Simulation summary

Within RPBE, Mg₃ZnO₄ in Imm2 (+2% uniaxial strain along [100]) is found to have a hole conductivity effective mass (directional harmonic mean) of 1.988 m₀. Hf₂Si₃C₄Ge in R3m (+1.5% biaxial strain in the (0001) plane) was studied in rev-vdW-DF2, where its average volume per atom equals 14.0 Å^3/atom. Within DFT (PBE), TiSiO₄ in Cmmm (-1% biaxial strain in the (001) plane) is found to have a maximum first-shell O–neighbour separation r_max of 1.994 Å and a lattice strain Δd/d_0 of the (001) planes of 0.592 %. Within PET-OMat-S (machine-learned potential), ZnSiSb₂ in R3m (remark: without LO-TO splitting) is found to have a highest Γ-point phonon frequency of 338 1/cm. RbYCdN₂ in P4̄m2 was studied in PET-MAD-S 1.6 (machine-learned potential), where its ΔH_f equals -0.48 eV per atom. PtCu3Al8 in C222 (-1% biaxial strain in the (100) plane) was studied in PET-OMAD-S (machine-learned potential), where its strain energy equals 1.642 meV per atom and its mean in-plane stress (negative in compression) equals -1.774 GPa. Within DFT (PBEsol), tetragonal Sr₂MgWO₆ (+1.6% uniaxial strain along [001]) is found to have a CBM effective mass of 1.20 m₀. CdMg in P6̄m2 was studied in DFT (LDA), where its second-order elastic constant C33 equals 105.1 GPa, its second-order elastic constant C44 equals 21.68 GPa, its ν (Hill average) equals 0.348, its polycrystalline longitudinal sound velocity equals 3.731 km/s, its v_t (polycrystal) equals 1.801 km/s and its θ_D from the mean sound velocity equals 219.7 K. Within MACE-MPA-0 (machine-learned potential), Ti₂HfCN₂ in I4/mmm is found to have a second-order elastic constant C44 of 155.1 GPa, a ν (Hill average) of 0.226, a polycrystalline longitudinal sound velocity of 7.891 km/s, a v_t (polycrystal) of 4.697 km/s and a θ_D from the mean sound velocity of 705.3 K. Within LDA (VWN), PtAu₂NiSi₄ in Pm is found to have a density of electronic states g(E) within roughly 0.2 eV on either side of the Fermi level of 0.291 states/eV per atom. Within HSE06@PBE, MgTlH₃ in Pm3̄m (+1% biaxial strain in the (110) plane) is found to have a calculated E_g of 1.39 eV. Within SevenNet-0+D3(BJ) (machine-learned potential), GaAlSe₃ in Cm is found to have an average volume per atom of 22.2 Å^3/atom. Co4NiSi10 in Immm was studied in MACE-MPA-0 (machine-learned potential), where its bulk modulus equals 192 GPa. Within DFT (LDA), Ga3Sc2AlPN5 in P3 (+4.5% biaxial strain in the (11-20) plane, other dimensions held) is found to have a CBM effective mass of 0.21 m₀. Within PET-MAD-S 1.6+D3(BJ) (machine-learned potential), Cd₃Hg₂S₃Se₂ in R3m (-0.5% biaxial strain in the (0001) plane) is found to have a lowest optical-branch frequency at the BZ center (negative for an imaginary mode) of 16.92 1/cm. Within MACE-MPA-0 (machine-learned potential), PtCd₂ in Fm3̄m (on the lattice of PtGa2) is found to have a modulus of rigidity (Hill average) of 14.70 GPa, an aggregate Young's modulus Y (VRH) of 43.26 GPa, a second-order elastic constant C11 of 278.5 GPa, a second-order elastic constant C12 of 239.4 GPa and a second-order elastic constant C44 of 12.14 GPa. Fe₃Ni₅ in Pm was studied in DFT (PBE), where its net magnetic moment μ equals 1.37 Bohr magnetons per atom. Within DFT (PBE), Ta2NbP3 in P-62c is found to have a density of electronic states g(E) within roughly 0.4 eV on either side of the Fermi level of 0.373 states/eV per atom. Within DFT (PBE), Ba₂SiN₂Cl₂ in C2/m is found to have a θ_D from the mean sound velocity of 210.4 K. Ti₂CN in P4/mmm (+1.6% uniaxial strain along [100], other dimensions held) was studied in DFT (PBEsol), where its mean distance to the closest neighbouring atom equals 2.124 Å, its minimum distance from Ti to its nearest neighbors equals 2.124 Å and its maximum first-shell Ti–neighbour separation r_max equals 2.141 Å. V₆AlAs in Pm3̄ was studied in SevenNet-l3i5 (machine-learned potential), where its modulus of rigidity (Hill average) equals 45.68 GPa, its aggregate Young's modulus Y (VRH) equals 125.4 GPa, its second-order elastic constant C11 equals 222.0 GPa, its second-order elastic constant C12 equals 134.3 GPa, its second-order elastic constant C44 equals 46.94 GPa and its ν (Hill average) equals 0.372. Within DFT (PBEsol), W₃MoO₁₂ in Pmm2 (-3% biaxial strain in the (001) plane) (remark: doubtful: the gap is so narrow that the bands may be inverted) is found to have a CBM effective mass of 0.23 m₀. CuO in P42/mmc (+2% uniaxial strain along [110], other dimensions held) was studied in AM05, where its lowest optical-branch frequency at the BZ center (negative for an imaginary mode) equals 160.5 1/cm. Within DFT (PBEsol), WZrO₄ in P4/mmm is found to have an average volume per atom of 10.3 Å^3/atom.